r²SCAN+U gives NiSnTeO6 (space group P-31c) a root-mean-square displacement of Ni along one axis at 298 K of 0.062 Å, a root-mean-square displacement of Sn along one axis at 298 K of 0.053 Å, a root-mean-square displacement of Te along one axis at 298 K of 0.048 Å and a root-mean-square displacement of O along one axis at 298 K of 0.069 Å.
r²SCAN+rVV10 predicts that Cs2I6KRb3 (space group C2/m) has a root-mean-square displacement of Cs along one axis at 298 K of 0.192 Å, a root-mean-square displacement of Rb along one axis at 298 K of 0.195 Å, a root-mean-square displacement of K along one axis at 298 K of 0.205 Å and a root-mean-square displacement of I along one axis at 298 K of 0.197 Å.
r²SCAN gives SrHf4(AsO4)6 (space group R-3) a root-mean-square displacement of Sr along one axis at 298 K of 0.166 Å, a root-mean-square displacement of Hf along one axis at 298 K of 0.074 Å, a root-mean-square displacement of As along one axis at 298 K of 0.080 Å and a root-mean-square displacement of O along one axis at 298 K of 0.125 Å.
r²SCAN predicts that IrO6PdSr2 (space group C2/m) has a root-mean-square displacement of Sr along one axis at 298 K of 0.090 Å, a root-mean-square displacement of Pd along one axis at 298 K of 0.067 Å, a root-mean-square displacement of Ir along one axis at 298 K of 0.064 Å and a root-mean-square displacement of O along one axis at 298 K of 0.092 Å.
r²SCAN+rVV10 gives Ba2GeOZn (space group P21/m) a root-mean-square displacement of Ba along one axis at 298 K of 0.107 Å, a root-mean-square displacement of Zn along one axis at 298 K of 0.101 Å, a root-mean-square displacement of Ge along one axis at 298 K of 0.105 Å and a root-mean-square displacement of O along one axis at 298 K of 0.127 Å.
r²SCAN gives KNbNd2O6 (space group C2/m) a root-mean-square displacement of K along one axis at 298 K of 0.105 Å, a root-mean-square displacement of Nd along one axis at 298 K of 0.068 Å, a root-mean-square displacement of Nb along one axis at 298 K of 0.063 Å and a root-mean-square displacement of O along one axis at 298 K of 0.086 Å.
r²SCAN+U+rVV10 gives high-temperature monoclinic chromium(III) iodide a root-mean-square displacement of Cr along one axis at 298 K of 0.113 Å and a root-mean-square displacement of I along one axis at 298 K of 0.131 Å.
r²SCAN predicts that HfRh2Sb2Zr (space group R3m) has a root-mean-square displacement of Hf along one axis at 298 K of 0.061 Å, a root-mean-square displacement of Zr along one axis at 298 K of 0.061 Å, a root-mean-square displacement of Rh along one axis at 298 K of 0.063 Å and a root-mean-square displacement of Sb along one axis at 298 K of 0.063 Å.
r²SCAN gives silver metaphosphate (space group P21/c) a root-mean-square displacement of Ag along one axis at 298 K of 0.148 Å, a root-mean-square displacement of P along one axis at 298 K of 0.104 Å and a root-mean-square displacement of O along one axis at 298 K of 0.133 Å.
r²SCAN gives Li2PdF6 (space group P42/mnm) a root-mean-square displacement of Li along one axis at 298 K of 0.124 Å, a root-mean-square displacement of Pd along one axis at 298 K of 0.078 Å and a root-mean-square displacement of F along one axis at 298 K of 0.112 Å.
r²SCAN gives Bi2MgNi2Ti (space group I-42d) a root-mean-square displacement of Mg along one axis at 298 K of 0.094 Å, a root-mean-square displacement of Ti along one axis at 298 K of 0.075 Å, a root-mean-square displacement of Ni along one axis at 298 K of 0.079 Å and a root-mean-square displacement of Bi along one axis at 298 K of 0.073 Å.
r²SCAN+U gives O7SrV3 (space group Pnma) a root-mean-square displacement of Sr along one axis at 298 K of 0.101 Å, a root-mean-square displacement of V along one axis at 298 K of 0.083 Å and a root-mean-square displacement of O along one axis at 298 K of 0.108 Å.
r²SCAN gives BiMgO6Ru (space group P-31c) a root-mean-square displacement of Bi along one axis at 298 K of 0.074 Å, a root-mean-square displacement of Mg along one axis at 298 K of 0.085 Å, a root-mean-square displacement of Ru along one axis at 298 K of 0.063 Å and a root-mean-square displacement of O along one axis at 298 K of 0.081 Å.
r²SCAN gives BiScO4 (space group P2/c) a root-mean-square displacement of Bi along one axis at 298 K of 0.059 Å, a root-mean-square displacement of Sc along one axis at 298 K of 0.068 Å and a root-mean-square displacement of O along one axis at 298 K of 0.081 Å.
r²SCAN gives N8Si5Sr2 (space group Pmn21) a root-mean-square displacement of Sr along one axis at 298 K of 0.087 Å, a root-mean-square displacement of Si along one axis at 298 K of 0.055 Å and a root-mean-square displacement of N along one axis at 298 K of 0.079 Å.
r²SCAN predicts that AlBaGe (space group P-6m2) has a root-mean-square displacement of Ba along one axis at 298 K of 0.102 Å, a root-mean-square displacement of Al along one axis at 298 K of 0.169 Å and a root-mean-square displacement of Ge along one axis at 298 K of 0.121 Å.